optB88-vdW run on Au₂In₃Sb in R3m, rhombohedral, neutral missing Au atom (v_{Au}) (next to 7 In and 1 Sb), biaxially strained by +2% in the (0001) plane (ordered-cell indices), supercell of 24 atoms, chemical potentials of the pure elements (remark: doubtful: it includes the strain energy of another functional's geometry) finished: formation energy = 0.38 eV
GGA-PBEsol run on Ge₆S₃Se₂Te in P3m1, trigonal, neutral missing Se atom (v_{Se}) (site 1 of 2), calculated in a cell of 36 atoms finished: mean radial displacement of the defect's first coordination shell (positive outward) = -0.136 angstrom, maximum atomic displacement in the host lattice = 0.269 angstrom